Within DFT-r2SCAN, a Ga atom (bonded to 5 O; 3.94 Å from the defect) at interstitial H (charge -1; as a hydroxyl; nearest metals Zn at 2.5 Å, Ga at 2.7 Å, Ga at 2.8 Å, Zn at 2.8 Å and In at 2.9 Å) in InGaZnO4 quenched into the amorphous state at 3 K ps⁻¹ (remark: not checked against measurements; a learned potential made the glass; metals trap two of the electrons, and in HSE06 such forms are almost never as stable as charge +1; without the cell's charged background, about 0.2 eV higher per unit of positive charge; with the core hole its sign may differ) is found to have an initial-state ΔBE(Ga 1s) vs. the Ga mean in the defect-free film of -0.25 eV and an initial-state Ga 1s core-level shift (CLS) from the same atom's binding energy in the pristine structure of 0.13 eV.